With rev-vdW-DF2, we obtain for the band of the antisymmetric Hf-Cl stretch of Cl bonded to Hf (mixed with the skeletal bend at Si bonded to four O; 2 modes per cell) at the reacting site after the step Si-O-H* + HfCl4 → Si-O-HfCl3* + HCl (earlier: SiCl4 binds at O-H and loses Cl as HCl, then H2O replaces the grafted group's Cl with OH, releasing HCl (three times)) on α-cristobalite SiO2(101) surface with 4.9 single silanol groups per nm² (1.6 nm² supercell) (remark: the product may have lower forms) an average length of the stretching bonds of 2.387 Å.